crystal, space group, system, theory, energy relative to the unstrained cell [meV/atom], "uniaxial stress, positive in tension [GPa]"
Ni3Pt2Fe2, "Cmmm, #65", +0.5% strain applied along the [100] axis, EAM (force field), 0.158, 0.871